First-principles data

Ti4NbN5 in R-3m by DFT-PBE => formation energy -1.6 eV/atom
CsKSe in F-43m by r2SCAN+D4 => formation energy -1.2 eV/atom
GeO8Si2W in Pmmm by DFT-r2SCAN => formation energy -2.3 eV/atom
ordered AlAs0.5Sb0.5 in P3m1 by DFT-PBE (remark: doubtful: it includes the strain energy of another functional's geometry) => formation energy -0.3 eV/atom
CNNbTa in Pmm2 by DFT-PBE (remark: doubtful: it includes the strain energy of another functional's geometry) => formation energy -0.7 eV/atom
GeS3Sn2 in P-3m1 by DFT-PBEsol => formation energy -0.4 eV/atom
ZrSi6C5Ge2 in R3m by DFT-PBE (remark: doubtful: it includes the strain energy of another functional's geometry) => formation energy 0.1 eV/atom
C2SiTi in R3m by PET-OMAD-S (machine-learned potential) => formation energy 0.3 eV/atom
CTaZr2 in P6_3/mmc by DFT-PBE (remark: doubtful: it includes the strain energy of another functional's geometry) => formation energy -0.3 eV/atom
BiO3Sc in R32 by DFT-PBE (remark: doubtful: it includes the strain energy of another functional's geometry) => formation energy -2.3 eV/atom
MgLa2SiO6 in P4/mmm by DFT-r2SCAN => formation energy -3.4 eV/atom
LiCdSn in P63/mmc by MACE-MPA-0 (machine-learned potential) => formation energy -0.2 eV/atom